Calculated properties

r²SCAN run on O2SeYb2 (P-3m1, no. 164) (remark: without LO-TO splitting) finished: ω_max(Γ) = 444 cm⁻¹
rVV10 run on Al2Te5 (Cmc21), -1% biaxial strain in the (001) plane (remark: without LO-TO splitting) finished: ω_max(Γ) = 361 cm⁻¹